Calculated properties

[DFT-LDA] Nb2AuC (R-3m), +1.5% biaxial strain in the (10-10) plane: mean density of states in a window of roughly ±0.2 eV centred on EF = 0.482 states/eV per atom, avg. Fermi velocity vF = 4.852 10⁵ m/s, strain energy per atom = 7.441 meV per atom, average in-plane normal stress (+ tensile, − compressive) = 5.611 GPa